DFT results

Within r2SCAN+U, VFe2LiO6 (R3) is found to have a volume of 10.0 Å³ per atom.

Within r2SCAN, scandium tantalate (Pnc2) (non-spin-polarized) is found to have a calculated least direct gap of 4.10 eV.